DFT results

r2SCAN gives Al1 Bi25 O39 [R3] (spin-unpolarized) a formation energy from the elements of -1.35 eV/atom.
r2SCAN predicts that Be1 Rh2 V1 [Fm-3m] has a net magnetic moment μ of 0.23 Bohr magnetons per atom.
r2SCAN gives Ga1 P1 Ta2 [P63/mmc] (spin-unpolarized) a theoretical energy band gap of 0.00 eV.
r2SCAN gives the (0001) surface of HfMnNi6 [P63/mmc] a hydrogen adsorption energy calculated with the r²SCAN functional of -0.90 eV, a CO adsorption energy (r2SCAN) of -2.205 eV and a r2SCAN adsorption energy of H relative to that of CO of 1.30 eV.
G0W0 from r2SCAN predicts that As1 O3 Sc1 [R3m] has a theoretical direct–fundamental quasiparticle gap difference (G₀W₀, electron–hole interaction neglected) of 0.32 eV.
r2SCAN gives potassium beryllium phosphate [Pna21] an electronic contribution to the dielectric constant from r2SCAN of 2.40.
r2SCAN predicts that Al5 Co2 Ta1 [I4/mmm] has an average volume per atom of 13.4 A^3/atom.
r2SCAN predicts that Cu2 Hf1 Sn1(11-21) surface [P63/mmc] has a workfunction of 4.33 eV.
r2SCAN gives Ge3 Ru1 Y3 [C2/m] a formation energy from the elements of -0.91 eV/atom.
the study of a defect (r2SCAN+rVV10, against HSE06's band edges) predicts that Te_Se in In1 Sc1 Se2 [R-3m] has a defect formation energy (DFE) with EF at the center of the band gap, under defect-favoring growth conditions of 0.39 eV.
r2SCAN gives Pr2 Si4 Tb3 [P21/c] a density ρ of 6.52 g cm⁻³, an energy relative to competing phases of -25 meV per atom and a N(EF) of 0.67 per eV per atom.
r2SCAN+rVV10 predicts that Br1 Cl1 Pt1(40-41) surface [R-3m] has a γ_surf of 0.18 J m-2.